First-principles data

* TiC on ten monolayers of aluminum nitride on GaN strained by −1%, with indium in plane 2 of the channel: LDA (remark: planes in order from the GaN) sheet carrier concentration 9.27 10¹²/cm², ⟨ΦB⟩ 2.36 eV, minimum rumpling of a nitride plane 0.57 angstrom, depth of the 2DEG in the channel 3.52 angstrom, subband level spacing ΔE_sub 0.919 eV
* NbN on nitride planes Al·Al·Al·Al·Al·Al on GaN at +0% strain: PBE (remark: planes in order from the GaN) sheet carrier concentration 10.9 10¹²/cm², ⟨ΦB⟩ 1.52 eV, minimum rumpling of a nitride plane 0.58 angstrom, depth of the 2DEG in the channel 13.9 angstrom, subband level spacing ΔE_sub 0.329 eV
* TiN/AlN (9 ML)/GaN at +0% strain with In in channel monolayer 3: PBE (remark: planes in order from the GaN) sheet carrier concentration 20.4 10¹²/cm², minimum rumpling of a nitride plane 0.58 angstrom, depth of the 2DEG in the channel 5.86 angstrom, subband level spacing ΔE_sub 0.941 eV
* HfN on nitride planes Al·Al·Al·Al·Al·Al·Al·Al·Al·Al·Al·Ga on GaN at −1% strain, In in channel plane 3: LDA (remark: planes in order from the GaN) sheet carrier concentration 43.4 10¹²/cm², ⟨ΦB⟩ 1.49 eV, minimum rumpling of a nitride plane 0.55 angstrom, depth of the 2DEG in the channel 5.38 angstrom, subband level spacing ΔE_sub 1.13 eV